DFT results

| Crystal | Space group | System | Theory | Remark | Result |
|---|---|---|---|---|---|
| diamond-cubic germanium | - | O interstitial defect complexed with substitutional Si, at the measured lattice, charge 0, Cs symmetry, local vibrational mode: the 4th highest of 4, an asymmetric Ge-Si-Ge stretch | DFT-r2SCAN | - | kinetic energy distribution (KED) fraction for the Si atom in the defect 0.79; fraction of the mode's kinetic energy on a Ge atom 2.38 Å from the defect's Si atom (larger fraction of 2 such atoms) 0.10; kinetic energy fraction of the mode localized on the smaller contributor of the 2 Ge neighbors at 2.38 Å from the defect Si 0.10; tilt of the defect Si atom's oscillation direction away from ⟨110⟩ 1 deg |
| reaction Rh(CH2CHCHCH2)(Cp)* → Rh(Cp)* + CH2CHCHCH2* on Rh(111) precovered with 1.9 (Cp) per nm² | - | supercell area of 1.57 nm² | optB88-vdW//rev-vdW-DF2 | the same calculation in rev-vdW-DF2 missed its lab check on clean surfaces' barriers; the barrier may be too high, as the path starts above the reactants' lowest state; DFT didn't follow the whole path; the clean surface's value is doubtful; it binds differently on the clean surface | TS energy shift, covered minus clean surface, gas-referenced 1.92 eV |
| amorphous In₂O₃ | - | In atom (neighbours O at 2.06, 2.14, 2.16 and 2.18 Å; H at 1.88 Å; nearest metal In at 3.21 Å; 1.88 Å from the defect) at an O vacancy holding one H (charge +1; as H on metal; the missing O was bonded to 4 In; nearest metals In at 1.9 Å, In at 2.2 Å, In at 2.2 Å, In at 2.7 Å and In at 3.4 Å) | LAK on r2SCAN geometries | such values missed their lab check, which had only other elements; a learned potential made the glass | ¹¹⁵In C_Q 175 MHz; quadrupole asymmetry parameter η 0.12 |
| first-order saddle point on the gas-phase protolysis pathway from Zn(C₂H₅)(OH) + H₂O to Zn(OH)₂ + C₂H₆ | - | singlet pathway | ωB97X-D3(BJ) | - | interatomic distance R(H-C) of the incipient bond 1.43 angstrom; MBO(H···C) for the bond being formed 0.42 |
| near-interface Si dangling bond with one Ge and two Si back-bonds under HfO₂/SiO₂ on Si-strained Si₀.₅Ge₀.₅(001) | - | 0.5 Å into the Si0.5Ge0.5 from interface 1, the upper (001) face of Si0.5Ge0.5 against SiO2, total charge 0, reaction: Si-H → bare Si + H in a nearby bond | HISS | one path at one site in one model; the products have a lower arrangement; the same calculation in HSE06 missed its lab check | reverse barrier 0.78 eV; reaction energy (negative = exothermic) 2.03 eV |
| interface-adjacent O interstitial in the Al₂O₃/GaN(0001) heterostructure | - | 0.1 Å into the amorphous Al2O3 from interface 2, the N face, (000-1), of GaN against Al2O3, bonded to 3 Al at charge 0, bonded to 3 Al at charge -2 | DFT-HSE06 | one site in one model; a metastable level; includes a wider rearrangement of the stack; the defect moves or rebonds away from this site; not converged with the cell's size; its depth differs with its charge; this method missed its lab check; includes rebonding | vertical trap level above EV of GaN, charge state -1 → -2 3.32 eV; relaxation energy after the vertical transition from charge -1 to -2 2.22 eV; ΔQ (-1/-2) 6.5 amu^½ Å |
| O-vacancy defect near the interface between HfO₂ and GaN(0001) | - | 0.8 Å into amorphous HfO₂ from interface 1 (Ga face, (0001), of GaN), site bonded to 1 Ga + 2 Hf | TASK | one site in one model; one charge is only metastable; the glass itself may hold the carrier; the same calculation in HSE06 missed its lab check | E(-1/-2) − EV, with EV of GaN 4.04 eV |
| baddeleyite-type hafnium dioxide | - | Zr incorporated on the Hf sublattice complexed with Si incorporated on the Hf sublattice, charge -1, spin 1/2, about C1 symmetry, nucleus: O with 1 Si at 1.67 Å and 2 Hf at 2.10 to 2.18 Å, 1.67 Å from the atom with the most spin | DFT-HSE06 | - | oxygen-17 hyperfine interaction tensor eigenvalue closest to zero -39.5 MHz; ¹⁷O A-tensor eigenvalue of intermediate magnitude -40.3 MHz; principal component of A(¹⁷O) with the largest absolute value -67.2 MHz; core-polarization contribution to the ¹⁷O isotropic hyperfine coupling constant 6.49 MHz |
| Hf₀.₅Zr₀.₅O₂:Al,Ta (6.25 and 6.25 cat%, respectively) in the monoclinic P21/c phase | - | in-plane lattice fixed to the polar phase's (001) plane at 0% biaxial strain, most stable orientation of this phase, one Hf₁₄Zr₁₄Al₂Ta₂O₆₄ special quasirandom structure | DFT (LDA) | not checked against measurements | computed VBM–CBM gap (counting any defect levels) 3.53 eV |
| ZnEt2 adsorbed on β-Si3N4(10-10) with 4.5 NH2 and 4.5 NH per nm² | - | associative (non-dissociative) adsorption at 0.76 nm⁻² | r2SCAN+rVV10 | - | distortion energy of the surface on adsorption 0.30 eV; ΔE_def of the adsorbate 0.43 eV; interaction energy between the deformed adsorbate and the deformed surface -1.81 eV; Ec^nl contribution to E_ads -0.51 eV |
| alpha-aluminium oxide | - | N incorporated on the O sublattice, total spin moment of 1 μB in the +4 charge state and 0 μB in the +3 charge state | HISS | it has rearranged away from the named sites; the same atoms are lower as another defect; an unsure charge correction; such values missed their lab check | spectral width of the emission at T = 0 K (e⁻ capture, initial q = +4) 0.87 eV |
| gold | Fm3̄m, cubic | Ca substituting for Au at the (111) coherent twin boundary, vs. its position in the bulk host | PBEsol on rescaled r2SCAN geometries (VASP) | not checked against measurements | segregation energy in a hexagonally stacked layer 0.0 Å from the fault centre -0.010 eV; site energy at 2.4 Å from the fault center (cubic stacking) -0.019 eV |